compound & system & method & remark & result \\
\hline
atom of cobalt replacing scandium at the coincidence interface joining the (111) face of Al$_{3}$Sc to the (0001) face of ruthenium & solute replacing Sc at its most open site, area per solute 0.87 nm², 3:13 surface unit-cell matching, misorientation 16.1°, Ru ε = 2.7% / 2.7% & DFT-r2SCAN & not checked against measurements; an idealized interface, with no sites tried inside the Ru & solute segregation energy, referenced to a substitutional site in bulk Al$_{3}$Sc (negative values favour segregation) -0.30 eV \\
Cl at a Sc site of the metastable coincidence interface joining the (111) face of Al$_{3}$Sc to the N-terminated (000$\bar{1}$) face of wurtzite AlN & interfacial solute density of one atom per 1.16 nm², 4:13 surface cells in coincidence at 13.9°, AlN side strained by 3.2% and 3.2% & DFT-PBEsol & not checked against measurements; an idealized interface, with no sites tried inside the AlN; the clean interface may be only metastable; the solute relaxes over 1 Å off that site & ΔE$_{seg}$ for the lowest-energy segregation site, bulk Al$_{3}$Sc substitutional reference (negative = attractive) -3.05 eV \\
Sc-site Ru at the coincidence interface of Al$_{3}$Sc(111) on O-terminated α-quartz SiO$_{2}$(0001) & interfacial solute density of one atom per 0.87 nm², 3:4 surface cells in coincidence at 30°, SiO$_{2}$ side strained by 1.7% and 1.7% & DFT-r2SCAN & not checked against measurements; an idealized interface, with no sites tried inside the SiO2; the partner has distorted; a lower structure may exist; the solute relaxes over 1 Å off that site & ΔE$_{seg}$ for the lowest-energy segregation site, bulk Al$_{3}$Sc substitutional reference (negative = attractive) -1.03 eV \\